DFT results

compound & method & singlet energy relative to the triplet [eV] \\
\hline
neutral OV defect in 3C-SiC strained by (+0.3%, +0.3%, −1%) & r2SCAN with broken-symmetry determinants & 0.19 \\
NV⁻ defect in diamond containing 2.4% carbon-13 and strained by (+1.5, +1.5, 0)% & r2SCAN with broken-symmetry determinants & 0.28 \\